| Crystal | Case | Functional | Remark | Thermochemical onset at 0 K [eV] |
|---|---|---|---|---|
| gas-phase dissociative ionization e⁻ + Sn(OH)(acac) → Sn(acac) + OH⁺ + 2 e⁻ | acac: acetylacetonato | B2GP-PLYP-D3(BJ)//ωB97X-D3(BJ) | not checked against measurements | 16.99 |
| the gas-phase dissociative ionization e⁻ + TeOBr2 → TeBr2 + O⁺ + 2 e⁻ | - | CCSD(T)//ωB97X-D3(BJ) | not checked against measurements | 17.13 |
| the gas-phase dissociative electron attachment e⁻ + MoOClBr → MoOBr + Cl⁻ | - | ωB97M-V//ωB97X-D3(BJ) | not checked against measurements | 0.83 |
| dissociative attachment of a free electron to TiCl2Br2 (gas phase, products TiCl2Br⁻ and Br) | - | CCSD(T)//ωB97X-D3(BJ) | not checked against measurements; some of this molecule's thresholds have a large triples correction | 1.26 |
| the gas-phase dissociative ionization e⁻ + AlF3(OMe2) → AlF3⁺ + Me2O + 2 e⁻ | - | r2SCAN-D4//ωB97X-D3(BJ) | not checked against measurements | 15.30 |
| the gas-phase ion-pair formation e⁻ + SiMe(OSiH3) → Si(OSiH3)⁺ + CH3⁻ + e⁻ | - | r2SCAN-D4//ωB97X-D3(BJ) | not checked against measurements | 9.48 |
| the gas-phase dissociative electron attachment e⁻ + AlHCl2 → AlCl2⁻ + H | - | B2GP-PLYP-D3(BJ)//ωB97X-D3(BJ) | not checked against measurements | 1.23 |
| polar dissociation of an isolated AlCl3(PH3) molecule to AlCl3⁻ and PH3⁺ by electron impact | - | ωB97M-V//ωB97X-D3(BJ) | not checked against measurements | 9.34 |